DFT results

cubic magnesium peroxide; DFT (r2SCAN); net spin moment: 0.00 Bohr magnetons per atom
RbTbZn2S4 (P-3m1); r2SCAN+rVV10 (remark: 4f moments left out); net spin moment: 0.00 Bohr magnetons per atom